Relaxed structures from a DFT study of these cases:
- a Si vacancy with added 2 H near the interface of Si4O5N2 on Si(001)
- a Si vacancy near the interface of Si4O5N2 on Si(001)

They can include metastable forms and reference structures, such as a clean host or a free molecule. Learned potentials proposed many of the starting structures, and made any amorphous part.

A periodic cell (H8N22O54Si153, charge -1, net moment 1 μB), relaxed in r2SCAN:
237
Lattice="11.5491 0 0 0 11.5491 0 -0.5436 -0.5228 28.8671" pbc="T T T"
O 10.909 7.288 0.159
O 0.391 11.342 0.291
O 3.298 11.313 0.313
Si 10.296 11.412 0.494
Si 9.296 3.837 0.564
O 5.141 6.017 0.582
Si 4.564 7.528 0.644
Si 4.94 11.244 0.622
Si 2.193 3.553 0.654
Si 5.193 3.277 0.825
Si 9.465 7.441 1.001
Si 2.265 7.58 1.01
Si 1.841 11.342 1.113
Si 9.555 1.781 1.805
O 5.549 8.064 1.827
Si 5.465 5.231 2.031
Si 1.786 5.518 2.02
Si 9.545 9.573 1.956
Si 5.477 1.447 2.128
Si 1.832 1.817 2.225
Si 9.372 5.508 2.224
Si 5.526 9.654 2.282
Si 1.81 9.415 2.373
Si 7.574 1.708 3.254
Si 11.347 1.846 3.405
Si 11.395 5.547 3.426
Si 7.38 5.597 3.409
Si 7.607 9.643 3.385
Si 3.642 5.549 3.502
Si 11.331 9.445 3.51
Si 3.689 1.711 3.627
Si 3.68 9.554 3.735
Si 7.479 3.637 4.719
Si 7.485 7.6 4.7
Si 7.57 -0.076 4.814
Si 11.343 7.488 4.81
Si 11.352 11.437 4.782
Si 3.688 3.673 4.91
Si 11.368 3.687 4.854
Si 3.688 7.501 4.872
Si 3.631 11.435 5.049
Si 9.393 3.682 6.141
Si 9.391 7.521 6.131
Si 1.736 3.667 6.234
Si 5.633 3.658 6.21
Si 1.724 7.52 6.185
Si 5.629 7.544 6.184
Si 5.647 11.414 6.222
Si 9.462 11.432 6.189
Si 1.657 11.422 6.253
Si 5.638 5.61 7.548
Si 9.396 5.604 7.517
Si 1.696 9.461 7.535
Si 9.42 9.468 7.507
Si 1.714 1.766 7.616
Si 5.614 1.756 7.593
Si 9.426 1.787 7.561
Si 1.734 5.612 7.575
Si 5.603 9.469 7.554
Si 3.673 1.735 8.928
Si 11.336 1.784 8.939
Si 3.69 5.62 8.915
Si 7.525 5.611 8.941
Si 11.325 5.607 8.899
Si 3.635 9.481 8.876
Si 7.52 9.476 8.92
Si 11.335 9.474 8.892
Si 7.518 1.737 8.953
Si 11.328 7.556 10.236
Si 3.658 -0.185 10.296
Si 7.473 -0.18 10.345
Si 11.327 -0.153 10.279
Si -0.183 3.69 10.294
Si 3.682 3.664 10.264
Si 7.512 3.668 10.275
Si 3.659 7.579 10.257
Si 7.507 7.557 10.276
Si 1.714 -0.145 11.629
Si 9.429 3.637 11.618
Si 1.768 3.664 11.641
Si 5.594 3.666 11.638
Si 1.698 7.522 11.591
Si 9.437 7.596 11.627
Si 5.578 7.662 11.63
Si 9.426 -0.172 11.68
Si 5.529 11.293 11.735
Si 9.473 5.605 12.847
Si 5.525 5.683 12.85
Si 1.651 9.456 12.926
Si 5.559 1.724 13.011
Si 1.766 5.597 12.971
Si 9.438 1.746 13.051
Si 1.74 1.752 13.054
Si 9.405 9.484 13.086
Si 5.496 9.431 13.218
H 2.906 9.408 13.723
Si 7.508 5.764 14.05
Si -0.211 5.439 14.247
Si 3.702 5.753 14.34
Si -0.188 1.709 14.438
Si 7.478 1.712 14.38
Si 3.676 1.868 14.43
Si -0.186 9.402 14.383
Si 7.504 9.6 14.505
H 3.894 10.33 15.183
Si 7.346 3.841 15.293
Si -0.079 7.359 15.533
Si 7.545 7.537 15.603
Si 3.621 3.855 15.729
Si -0.175 -0.25 15.793
Si -0.244 3.615 15.839
Si 3.819 7.596 15.841
Si 3.756 0.065 15.91
Si 7.623 -0.029 16.052
Si 9.088 3.858 16.755
Si 5.646 4.441 16.801
Si 9.519 7.086 16.763
Si 5.777 6.787 16.947
Si 1.786 6.919 16.896
Si 1.729 0.207 17.041
H 1.615 1.7 17.07
Si 1.726 4.399 17.069
Si 5.605 0.008 17.346
N 9.307 5.431 17.41
Si 9.693 -0.041 17.467
O 8.333 2.782 17.823
O 1.402 7.85 18.219
O 5.382 10.145 18.227
O 6.055 3.966 18.363
N 9.788 7.637 18.414
O 10.265 1.113 18.531
N 5.694 1.364 18.49
O 6.29 6.971 18.513
O 9.488 10.242 18.468
Si 6.929 2.628 18.645
O 2.005 3.718 18.557
Si 9.711 6.011 18.941
Si 1.856 -0.039 19.366
Si 9.399 8.938 19.417
O 11.137 5.44 19.465
N 3.572 -0.085 19.636
O 3.43 8.683 19.579
Si 4.441 9.956 19.558
Si 1.821 8.383 19.675
Si 4.559 1.334 19.82
Si 7.145 7.067 19.88
Si 10.881 1.327 20.035
N 1.058 1.501 19.971
Si 1.937 3.051 20.036
N 7.81 8.671 20.015
N 8.495 5.929 20.123
N 1.196 9.998 20.055
O 7.42 2.355 20.16
N 3.497 2.539 20.595
O 1.361 7.114 20.676
O 7.568 -0.289 20.822
Si 0.455 5.712 20.813
O 10.379 9.029 20.766
O 5.423 9.717 20.824
O 10.618 0.001 20.918
O 10.154 2.504 20.894
H 6.164 6.845 20.944
O 1.339 4.309 20.983
Si 7.028 9.752 21.069
Si -0.093 10.196 21.175
Si 7.058 1.197 21.26
N 5.378 1.168 21.383
Si 9.022 5.648 21.724
N 10.756 5.875 22.029
H 2.903 0.536 22.107
Si 3.883 1.625 22.092
O 8.637 4.16 22.231
Si 9.265 2.676 22.261
O 8.016 1.651 22.484
O 8.108 6.689 22.569
O 7.328 9.273 22.606
O 0.546 10.368 22.673
Si 7.236 7.818 23.313
O 5.646 7.43 23.366
O 10.197 2.458 23.558
O 3.942 2.062 23.667
H 1.278 4.751 23.723
Si 10.962 6.163 23.715
O 10.799 7.749 24.07
Si 1.01 10.89 24.16
H 7.074 4.387 24.326
N 0.863 5.464 24.308
O 3.228 8.089 24.334
O 2.517 -0.068 24.377
O 9.655 5.536 24.467
O 0.057 0.553 24.63
Si 4.71 7.513 24.683
Si 3.579 1.043 24.923
Si 10.492 1.673 24.935
N 7.836 7.751 24.92
N 0.879 9.485 25.128
N 7.111 4.951 25.164
Si 8.385 6.088 25.314
Si 10.905 8.757 25.341
O 4.914 0.273 25.424
O 4.602 6.026 25.366
O 9.789 9.919 25.428
Si 2.197 8.502 25.541
O 9.208 0.928 25.589
N 5.378 8.619 25.819
O 11.004 2.785 25.979
Si 1.348 5.549 25.963
Si 7.059 8.832 26.033
N 7.271 10.555 26.02
O 3.027 1.946 26.147
Si 5.733 5.143 26.161
O 1.812 7.077 26.217
Si 8.899 11.023 26.234
O 2.477 4.47 26.392
O 2.96 9.382 26.65
Si 5.931 -0.082 26.655
O 10.879 7.916 26.718
N 5.095 3.672 26.79
N 8.866 6.156 26.941
Si 3.401 3.288 27.017
N 0.003 5.257 27.005
Si 4.453 9.099 27.17
O 6.489 1.297 27.302
Si -0.396 3.617 27.347
O 6.291 6.034 27.411
Si 10.455 6.511 27.422
O 7.451 8.382 27.551
O 9.224 11.019 27.827
Si 6.076 2.752 27.927
Si 7.623 6.795 27.946
N 5.099 10.535 27.88
O 0.723 2.832 28.196
O 4.368 7.881 28.211
O 9.888 3.596 28.319
O 7.431 3.447 28.469
H 1.203 7.301 28.522
N 3.188 2.988 28.73

A periodic cell (H8N22O54Si153, charge -2), relaxed in r2SCAN:
237
Lattice="11.5491 0 0 0 11.5491 0 -0.5436 -0.5228 28.8671" pbc="T T T"
O 10.909 7.292 0.156
O 0.392 11.347 0.288
O 3.297 11.316 0.309
Si 10.297 11.415 0.497
Si 9.298 3.838 0.566
O 5.136 6.023 0.581
Si 4.564 7.535 0.645
Si 4.94 11.249 0.623
Si 2.194 3.558 0.654
Si 5.194 3.282 0.828
Si 9.466 7.447 1.003
Si 2.266 7.589 1.012
Si 1.842 11.348 1.114
Si 9.556 1.784 1.806
O 5.556 8.073 1.819
Si 5.466 5.239 2.031
Si 1.788 5.525 2.018
Si 9.547 9.579 1.96
Si 5.478 1.451 2.128
Si 1.834 1.823 2.225
Si 9.373 5.513 2.223
Si 5.53 9.661 2.284
Si 1.813 9.424 2.377
Si 7.575 1.714 3.257
Si 11.35 1.853 3.406
Si 7.381 5.604 3.409
Si 11.399 5.557 3.423
Si 7.609 9.65 3.391
Si 3.644 5.555 3.503
Si 11.334 9.454 3.515
Si 3.691 1.718 3.629
Si 3.685 9.561 3.738
Si 7.481 3.646 4.721
Si 7.492 7.605 4.704
Si 7.578 -0.067 4.82
Si 11.373 3.699 4.849
Si 11.351 7.495 4.812
Si 11.359 11.446 4.786
Si 3.69 3.681 4.913
Si 3.692 7.508 4.875
Si 3.636 11.443 5.053
Si 9.401 3.698 6.134
Si 9.403 7.529 6.135
Si 9.472 -0.104 6.196
Si 1.736 3.678 6.235
Si 5.635 3.668 6.215
Si 1.729 7.53 6.191
Si 5.635 7.55 6.187
Si 5.653 11.424 6.227
Si 1.663 11.431 6.261
Si 9.416 5.612 7.519
Si 1.704 9.469 7.545
Si 9.447 9.476 7.51
Si 1.712 1.782 7.619
Si 5.615 1.766 7.601
Si 9.449 1.812 7.556
Si 1.735 5.62 7.579
Si 5.638 5.62 7.557
Si 5.611 9.476 7.556
Si 3.666 1.748 8.934
Si 7.539 1.774 8.936
Si 3.685 5.634 8.925
Si 7.54 5.617 8.935
Si 11.337 5.625 8.918
Si 3.647 9.49 8.883
Si 7.539 9.485 8.906
Si 11.351 9.479 8.916
Si 11.345 1.786 8.957
Si 3.631 -0.172 10.298
Si -0.168 -0.15 10.306
Si 7.54 -0.147 10.299
Si -0.173 3.7 10.302
Si 3.674 3.678 10.274
Si 7.514 3.687 10.29
Si -0.168 7.566 10.274
Si 3.637 7.591 10.271
Si 7.548 7.562 10.262
Si 5.581 -0.139 11.619
Si 9.437 3.643 11.626
Si 5.604 7.636 11.573
Si 9.466 7.6 11.633
Si 9.46 -0.178 11.68
Si 1.768 3.671 11.665
Si 5.585 3.711 11.653
Si 1.721 7.613 11.683
Si 1.735 11.303 11.712
Si 9.475 5.61 12.861
Si 5.5 5.721 12.893
Si 1.744 1.725 13.041
Si 9.449 1.74 13.048
Si 5.564 1.76 13.011
Si 1.775 5.621 12.981
Si 5.692 9.526 13.008
Si 9.455 9.48 13.104
Si 1.953 9.445 13.152
H 4.358 9.43 13.672
Si 7.503 5.772 14.06
Si -0.206 5.435 14.258
Si -0.088 9.381 14.328
Si -0.18 1.685 14.44
Si 7.487 1.72 14.373
Si 3.67 1.869 14.428
Si 3.673 5.817 14.407
Si 7.543 9.597 14.519
H 3.864 10.281 15.231
Si 7.326 3.843 15.3
Si -0.094 7.36 15.539
Si 7.48 7.529 15.63
Si 3.603 3.861 15.728
Si -0.257 3.59 15.834
Si -0.17 11.256 15.778
Si 3.755 0.05 15.897
Si 3.71 7.696 15.904
Si 7.622 -0.021 16.049
Si 9.078 3.85 16.749
Si 9.489 7.085 16.75
Si 5.622 4.441 16.804
Si 1.755 6.861 16.923
Si 1.727 0.192 17.029
Si 5.676 6.788 16.966
H 1.609 1.684 17.081
Si 1.691 4.38 17.075
Si 5.596 0.005 17.34
N 9.297 5.424 17.406
Si 9.701 -0.054 17.452
O 8.325 2.775 17.826
O 5.383 10.144 18.233
O 1.357 7.791 18.257
O 6.044 3.962 18.37
N 9.771 7.632 18.409
O 10.264 1.102 18.526
N 5.688 1.356 18.495
O 6.273 6.95 18.52
O 9.474 10.241 18.471
Si 6.919 2.626 18.642
O 1.99 3.686 18.561
Si 9.705 6.007 18.932
Si 1.848 -0.055 19.356
Si 9.387 8.931 19.409
O 11.128 5.439 19.472
N 3.563 -0.097 19.642
O 3.416 8.673 19.575
Si 4.43 9.944 19.552
Si 1.808 8.362 19.68
Si 4.551 1.322 19.818
Si 7.134 7.055 19.872
Si 10.874 1.313 20.028
N 1.05 1.481 19.98
Si 1.925 3.033 20.037
N 7.8 8.662 20.013
N 8.491 5.923 20.123
N 1.188 9.983 20.057
O 7.412 2.35 20.16
N 3.487 2.526 20.6
O 1.361 7.103 20.712
O 7.557 -0.299 20.823
Si 0.451 5.702 20.815
O 10.366 9.02 20.765
O 5.41 9.702 20.825
O 10.603 -0.009 20.919
O 10.148 2.492 20.89
O 1.329 4.295 20.988
H 6.171 6.835 20.955
Si 7.015 9.741 21.061
Si -0.104 10.187 21.169
Si 7.049 1.188 21.254
N 5.371 1.159 21.385
Si 9.017 5.638 21.718
N 10.749 5.863 22.034
H 2.9 0.522 22.115
Si 3.876 1.614 22.089
O 8.633 4.151 22.233
Si 9.258 2.665 22.254
O 8.01 1.64 22.481
O 8.108 6.673 22.581
O 7.319 9.263 22.602
O 0.532 10.366 22.673
Si 7.233 7.809 23.308
O 5.643 7.419 23.368
O 10.189 2.448 23.555
O 3.933 2.058 23.666
H 1.302 4.782 23.708
Si 10.956 6.157 23.713
O 10.789 7.745 24.067
Si 1.004 10.886 24.155
H 7.073 4.388 24.327
N 0.86 5.464 24.311
O 3.225 8.084 24.334
O 2.511 -0.073 24.382
O 9.658 5.53 24.481
O 0.055 0.55 24.636
Si 4.708 7.51 24.683
Si 3.574 1.041 24.921
Si 10.488 1.671 24.932
N 7.832 7.748 24.919
N 0.875 9.48 25.123
N 7.109 4.95 25.167
Si 8.384 6.088 25.315
Si 10.901 8.753 25.335
O 4.911 0.271 25.422
O 4.599 6.025 25.372
O 9.786 9.916 25.428
Si 2.194 8.5 25.54
O 9.206 0.925 25.591
N 5.374 8.62 25.817
O 10.999 2.784 25.977
Si 1.347 5.549 25.962
Si 7.056 8.832 26.029
N 7.269 10.555 26.019
O 3.026 1.945 26.148
Si 5.733 5.142 26.164
O 1.814 7.076 26.221
Si 8.898 11.02 26.235
O 2.477 4.469 26.391
O 2.957 9.384 26.645
Si 5.928 -0.082 26.653
O 10.877 7.913 26.714
N 5.095 3.671 26.79
N 8.863 6.158 26.943
Si 3.4 3.287 27.017
N 0.001 5.256 27.003
Si 4.449 9.102 27.168
O 6.487 1.297 27.3
Si -0.396 3.616 27.346
O 6.29 6.034 27.413
Si 10.453 6.511 27.421
O 7.447 8.383 27.549
O 9.224 11.015 27.827
Si 6.076 2.752 27.929
Si 7.622 6.797 27.949
N 5.097 10.536 27.878
O 0.726 2.834 28.192
O 4.364 7.882 28.206
O 9.889 3.596 28.318
O 7.434 3.445 28.464
H 1.204 7.311 28.524
N 3.189 2.989 28.729

A periodic cell (H8N22O54Si153, charge +2), relaxed in HSE06:
237
Lattice="11.5491 0 0 0 11.5491 0 -0.5436 -0.5228 28.8671" pbc="T T T"
O 10.914 7.286 0.172
O 3.296 11.323 0.338
O 0.386 11.352 0.321
Si 10.295 11.42 0.507
Si 9.294 3.837 0.567
O 5.146 6.032 0.606
Si 4.935 11.249 0.621
Si 2.195 3.564 0.659
Si 4.567 7.539 0.669
Si 5.183 3.29 0.826
Si 9.468 7.446 0.996
Si 2.266 7.584 1.025
Si 1.839 11.352 1.124
Si 9.556 1.789 1.814
O 5.531 8.07 1.871
Si 5.46 5.238 2.04
Si 1.788 5.525 2.031
Si 9.546 9.578 1.955
Si 5.473 1.457 2.128
Si 1.834 1.83 2.233
Si 9.371 5.514 2.223
Si 5.52 9.665 2.288
Si 1.808 9.422 2.38
Si 7.572 1.718 3.245
Si 11.345 1.861 3.404
Si 7.381 5.604 3.408
Si 11.391 5.558 3.421
Si 7.608 9.653 3.376
Si 3.639 5.563 3.506
Si 11.326 9.456 3.507
Si 3.691 1.724 3.625
Si 3.676 9.571 3.739
Si 7.478 3.643 4.709
Si 7.485 7.612 4.685
Si 7.569 -0.064 4.799
Si 11.342 7.497 4.798
Si 11.351 11.451 4.768
Si 3.688 3.685 4.905
Si 11.363 3.703 4.851
Si 3.684 7.516 4.865
Si 3.627 11.452 5.048
Si 9.386 3.694 6.133
Si 9.389 7.53 6.112
Si 1.648 -0.109 6.239
Si 9.46 -0.103 6.17
Si 1.732 3.683 6.218
Si 5.635 3.669 6.196
Si 1.719 7.534 6.17
Si 5.631 7.555 6.164
Si 5.649 11.429 6.202
Si 9.438 1.792 7.545
Si 5.634 5.623 7.525
Si 9.396 5.622 7.503
Si 1.684 9.477 7.508
Si 5.603 9.482 7.522
Si 9.43 9.479 7.477
Si 1.704 1.786 7.593
Si 5.611 1.767 7.574
Si 1.727 5.627 7.554
Si 3.631 9.499 8.828
Si 3.663 1.767 8.892
Si 7.521 1.774 8.92
Si 11.34 1.788 8.93
Si 3.685 5.625 8.883
Si 7.516 5.618 8.918
Si 11.323 5.61 8.879
Si 7.521 9.491 8.878
Si 11.331 9.488 8.875
Si 3.622 -0.164 10.23
Si 3.671 3.683 10.243
Si 3.617 7.598 10.197
Si 7.543 7.583 10.236
Si 11.326 7.564 10.199
Si 7.544 -0.165 10.285
Si 11.345 -0.15 10.271
Si -0.186 3.696 10.273
Si 7.521 3.686 10.262
Si 5.545 7.634 11.544
Si 1.729 -0.15 11.632
Si 5.529 -0.072 11.601
Si 1.76 3.649 11.617
Si 9.435 3.647 11.604
Si 5.592 3.695 11.6
Si 1.683 7.521 11.563
Si 9.451 7.601 11.61
Si 9.448 -0.143 11.678
Si 9.491 5.615 12.83
Si 5.565 5.699 12.827
Si 5.961 9.57 12.821
Si 1.713 5.588 12.927
Si 1.69 9.432 12.915
Si 1.731 1.748 13.044
Si 5.568 1.797 13.023
Si 9.457 9.492 13.049
Si 9.439 1.775 13.051
H 2.948 9.328 13.723
Si 7.528 5.787 14.026
Si 3.684 5.632 14.224
Si -0.218 5.425 14.259
Si -0.191 1.695 14.433
Si 7.481 1.745 14.386
Si 3.663 1.797 14.417
Si -0.146 9.42 14.398
Si 7.571 9.672 14.556
H 3.98 10.238 15.194
Si 7.326 3.891 15.286
Si -0.121 7.358 15.521
Si 7.567 7.557 15.557
Si 3.569 3.795 15.727
Si -0.165 -0.238 15.81
Si 11.244 3.592 15.829
Si 3.782 -0.012 15.908
Si 7.631 0.042 16.09
Si 3.757 6.965 16.146
Si 9.046 3.878 16.78
Si 5.587 4.429 16.798
Si 9.503 7.088 16.802
Si 1.752 0.173 17.049
H 1.723 1.675 17.006
Si 1.592 6.814 17.025
Si 5.909 6.809 17.005
Si 1.654 4.306 17.084
Si 5.599 0.006 17.379
N 9.303 5.442 17.433
Si 9.708 -0.032 17.491
O 8.279 2.784 17.798
O 5.378 10.133 18.223
O 6.009 3.96 18.331
O 1.369 7.843 18.265
N 9.766 7.649 18.421
O 9.471 10.237 18.449
O 10.259 1.128 18.533
N 5.663 1.372 18.483
O 6.378 6.948 18.537
O 1.987 3.671 18.55
Si 6.893 2.627 18.655
Si 9.717 6.026 18.979
Si 1.858 -0.047 19.397
Si 9.397 8.956 19.439
O 11.161 5.485 19.468
O 3.43 8.679 19.547
N 3.574 -0.091 19.621
Si 4.441 9.954 19.569
Si 1.829 8.383 19.725
Si 4.545 1.333 19.841
N 1.052 1.485 19.964
Si 7.187 7.076 19.955
N 7.816 8.689 20.041
Si 10.874 1.321 20.052
Si 1.928 3.034 20.057
N 1.211 9.996 20.077
O 7.393 2.363 20.153
N 8.517 5.935 20.158
N 3.486 2.531 20.598
O 1.389 7.107 20.702
O 7.55 -0.277 20.827
Si 0.461 5.717 20.844
O 10.402 9.028 20.753
O 5.422 9.713 20.821
O 10.612 -0.02 20.895
O 10.149 2.488 20.908
O 1.33 4.302 20.965
H 6.145 6.851 20.956
Si 7.023 9.766 21.102
Si -0.085 10.197 21.203
Si 7.048 1.208 21.272
N 5.369 1.175 21.379
Si 9.037 5.657 21.775
N 10.769 5.888 22.048
H 2.907 0.529 22.104
Si 3.88 1.623 22.114
O 8.652 4.161 22.233
Si 9.268 2.675 22.288
O 8.005 1.667 22.481
O 8.095 6.718 22.55
O 7.318 9.282 22.623
O 0.548 10.386 22.682
Si 7.225 7.826 23.338
O 5.64 7.442 23.373
O 10.194 2.442 23.574
O 3.948 2.06 23.674
Si 10.97 6.175 23.745
H 1.2 4.676 23.783
O 10.811 7.753 24.099
Si 1.014 10.897 24.184
N 0.86 5.459 24.324
O 3.232 8.09 24.347
O 2.516 -0.05 24.374
H 7.086 4.367 24.358
O 9.632 5.551 24.439
O 0.055 0.553 24.641
Si 4.71 7.514 24.699
Si 3.583 1.045 24.939
N 7.83 7.753 24.933
Si 10.491 1.667 24.96
N 0.887 9.489 25.136
N 7.114 4.956 25.176
Si 8.382 6.093 25.324
O 4.912 0.27 25.432
O 4.612 6.029 25.376
Si 10.915 8.763 25.371
O 9.791 9.914 25.461
O 9.211 0.921 25.608
Si 2.202 8.499 25.552
N 5.378 8.618 25.836
O 11.003 2.784 25.992
Si 1.349 5.549 25.978
N 7.27 10.556 26.039
Si 7.057 8.836 26.051
O 3.037 1.956 26.154
Si 5.739 5.148 26.173
O 1.807 7.076 26.219
Si 8.898 11.02 26.256
O 2.476 4.472 26.402
Si 5.927 -0.081 26.664
O 10.896 7.919 26.742
O 2.959 9.369 26.669
N 5.098 3.68 26.804
N 8.879 6.166 26.943
Si 3.404 3.297 27.022
N 0.004 5.256 27.019
Si 4.453 9.099 27.185
O 6.474 1.298 27.314
Si -0.401 3.618 27.359
O 6.302 6.033 27.424
Si 10.465 6.515 27.434
O 7.455 8.383 27.563
O 9.219 11.025 27.85
Si 6.071 2.753 27.932
Si 7.632 6.798 27.944
N 5.093 10.539 27.891
O 0.707 2.84 28.224
O 9.877 3.595 28.322
O 4.378 7.904 28.252
O 7.419 3.434 28.501
H 1.203 7.297 28.537
N 3.183 3 28.737

A periodic cell (H8N22O54Si153, charge +1, net moment 1 μB), relaxed in HSE06:
237
Lattice="11.5491 0 0 0 11.5491 0 -0.5436 -0.5228 28.8671" pbc="T T T"
O 10.914 7.285 0.166
O 3.297 11.324 0.336
O 0.388 11.356 0.32
Si 10.297 11.421 0.51
Si 9.297 3.836 0.569
O 5.144 6.033 0.607
Si 4.937 11.25 0.622
Si 2.196 3.566 0.659
Si 4.568 7.542 0.67
Si 5.183 3.292 0.826
Si 9.47 7.448 0.996
Si 2.268 7.59 1.028
Si 1.841 11.355 1.126
Si 9.56 1.79 1.818
O 5.538 8.074 1.866
Si 5.462 5.241 2.042
Si 1.792 5.529 2.031
Si 9.551 9.579 1.96
Si 5.476 1.459 2.129
Si 1.839 1.832 2.234
Si 9.374 5.517 2.222
Si 5.524 9.669 2.29
Si 1.812 9.427 2.383
Si 7.575 1.722 3.251
Si 11.352 1.864 3.408
Si 7.385 5.609 3.41
Si 11.397 5.563 3.422
Si 7.612 9.657 3.381
Si 3.642 5.567 3.51
Si 11.331 9.46 3.513
Si 3.695 1.727 3.629
Si 3.681 9.575 3.742
Si 7.484 3.65 4.715
Si 7.491 7.616 4.692
Si 7.575 -0.06 4.807
Si 11.348 7.502 4.804
Si 11.356 11.455 4.776
Si 3.693 3.69 4.909
Si 11.373 3.709 4.85
Si 3.691 7.521 4.87
Si 3.633 11.455 5.053
Si 9.399 3.706 6.132
Si 9.397 7.539 6.121
Si 1.656 -0.104 6.247
Si 9.468 -0.096 6.18
Si 1.738 3.688 6.224
Si 5.639 3.676 6.202
Si 1.726 7.538 6.176
Si 5.636 7.561 6.172
Si 5.654 11.434 6.211
Si 9.442 1.808 7.547
Si 5.641 5.63 7.534
Si 9.405 5.63 7.509
Si 1.695 9.481 7.518
Si 5.614 9.488 7.534
Si 9.436 9.487 7.492
Si 1.711 1.791 7.602
Si 5.618 1.775 7.58
Si 1.736 5.633 7.563
Si 3.64 9.505 8.841
Si 3.67 1.774 8.903
Si 7.53 1.785 8.924
Si 11.344 1.805 8.935
Si 3.692 5.633 8.894
Si 7.528 5.627 8.922
Si 11.334 5.622 8.891
Si 7.53 9.499 8.896
Si 11.346 9.495 8.888
Si 3.644 -0.158 10.244
Si 3.645 7.606 10.214
Si 7.546 7.582 10.248
Si 11.34 7.578 10.225
Si 7.541 -0.143 10.29
Si 11.344 -0.139 10.276
Si -0.185 3.71 10.284
Si 3.678 3.69 10.254
Si 7.519 3.697 10.268
Si 1.747 -0.105 11.64
Si 5.55 -0.075 11.618
Si 1.763 3.679 11.623
Si 5.595 3.713 11.616
Si 9.432 3.651 11.609
Si 1.722 7.518 11.593
Si 5.569 7.632 11.566
Si 9.456 7.593 11.621
Si 9.45 -0.144 11.682
Si 9.478 5.61 12.848
Si 5.534 5.707 12.863
Si 1.559 9.471 12.858
Si 5.899 9.562 12.879
Si 5.567 1.808 13.024
Si 9.443 1.771 13.049
Si 1.746 5.596 12.969
Si 1.739 1.788 13.058
Si 9.431 9.487 13.052
Si 7.513 5.775 14.045
Si -0.219 5.429 14.256
Si 3.685 5.72 14.314
Si -0.189 1.712 14.433
Si 7.489 1.732 14.377
Si 3.669 1.909 14.427
Si -0.162 9.404 14.433
Si 7.544 9.627 14.576
H 3.9 10.446 14.951
Si 7.331 3.858 15.292
H 3.66 8.731 15.511
Si -0.12 7.338 15.55
Si 7.509 7.524 15.607
Si 3.597 3.866 15.749
Si -0.174 -0.228 15.803
Si -0.275 3.602 15.84
Si 3.763 0.075 15.852
Si 3.719 7.345 16.031
Si 7.625 0.017 16.073
Si 9.063 3.858 16.764
Si 5.634 4.426 16.809
Si 9.479 7.074 16.789
Si 1.747 0.181 17.034
H 1.672 1.679 17.03
Si 1.644 6.815 17.002
Si 5.795 6.756 17.005
Si 1.672 4.346 17.09
Si 5.584 -0.005 17.341
N 9.296 5.423 17.428
Si 9.697 -0.042 17.485
O 8.3 2.75 17.78
O 5.347 10.126 18.186
O 1.347 7.824 18.265
O 6.043 3.937 18.352
N 9.759 7.632 18.414
O 9.471 10.223 18.443
O 10.257 1.108 18.535
N 5.665 1.349 18.466
O 6.312 6.952 18.541
Si 6.912 2.596 18.635
O 1.982 3.669 18.554
Si 9.707 6.011 18.966
Si 1.853 -0.055 19.38
Si 9.39 8.938 19.426
O 11.144 5.463 19.473
O 3.417 8.672 19.543
Si 4.429 9.944 19.543
N 3.568 -0.098 19.614
Si 1.814 8.37 19.709
Si 4.546 1.322 19.821
Si 7.159 7.062 19.922
Si 10.874 1.31 20.048
N 1.05 1.475 19.962
Si 1.925 3.028 20.047
N 7.809 8.671 20.026
O 7.419 2.318 20.131
N 8.501 5.927 20.146
N 1.202 9.989 20.066
N 3.484 2.518 20.591
O 1.377 7.1 20.704
O 10.392 9.021 20.748
O 7.556 -0.302 20.832
Si 0.454 5.707 20.836
O 5.418 9.705 20.793
O 10.609 -0.023 20.904
O 10.153 2.48 20.908
O 1.327 4.293 20.97
H 6.156 6.845 20.965
Si 7.015 9.743 21.081
Si -0.091 10.188 21.19
Si 7.053 1.186 21.258
N 5.373 1.167 21.363
Si 9.026 5.645 21.755
N 10.759 5.878 22.044
H 2.918 0.509 22.099
Si 3.884 1.61 22.096
O 8.647 4.15 22.228
Si 9.263 2.665 22.278
O 8.002 1.655 22.474
O 8.094 6.691 22.566
O 7.301 9.26 22.609
O 0.544 10.372 22.677
Si 7.218 7.809 23.328
O 5.633 7.422 23.376
O 10.182 2.437 23.574
O 3.949 2.048 23.661
Si 10.961 6.168 23.735
H 1.241 4.719 23.752
O 10.8 7.748 24.092
Si 1.01 10.889 24.172
N 0.855 5.459 24.32
O 3.227 8.083 24.348
O 2.511 -0.057 24.373
H 7.079 4.371 24.355
O 9.638 5.542 24.454
O 0.05 0.545 24.635
Si 4.707 7.508 24.7
Si 3.581 1.041 24.927
N 7.824 7.749 24.927
Si 10.489 1.66 24.954
N 0.883 9.482 25.131
N 7.111 4.953 25.178
Si 8.381 6.091 25.32
O 4.909 0.264 25.427
O 4.608 6.026 25.385
Si 10.91 8.756 25.362
O 9.787 9.908 25.462
O 9.211 0.915 25.61
Si 2.197 8.494 25.551
N 5.373 8.617 25.833
O 11.004 2.774 25.991
Si 1.346 5.545 25.972
Si 7.053 8.833 26.043
N 7.268 10.554 26.037
O 3.04 1.954 26.144
Si 5.739 5.146 26.176
O 1.807 7.071 26.223
Si 8.897 11.015 26.258
O 2.473 4.467 26.397
Si 5.924 -0.083 26.66
O 10.896 7.913 26.735
O 2.956 9.366 26.666
N 5.097 3.678 26.804
N 8.874 6.166 26.942
Si 3.404 3.293 27.017
N 0 5.251 27.013
Si 4.45 9.099 27.183
O 6.47 1.297 27.311
Si -0.402 3.613 27.355
O 6.301 6.03 27.428
Si 10.462 6.511 27.429
O 7.451 8.382 27.557
Si 6.07 2.751 27.933
Si 7.631 6.799 27.943
N 5.091 10.539 27.888
O 9.217 11.02 27.851
O 0.707 2.84 28.224
O 4.376 7.903 28.249
O 9.875 3.592 28.317
O 7.42 3.428 28.502
H 1.206 7.301 28.539
N 3.183 2.999 28.733
